Simulation summary

MgHgSe2 [P-4m2] by PET-OMat-S (machine-learned potential) → lowest optical phonon at the zone centre (negative if imaginary) 38.76 cm⁻¹, mean lattice thermal conductivity at 300 K 1.751 W/(m K), lattice thermal conductivity across the c axis at 300 K 2.015 W/(m K), lattice thermal conductivity along the c axis at 300 K 1.224 W/(m K), mean lattice thermal conductivity at 300 K with a single isotope of each element 1.776 W/(m K)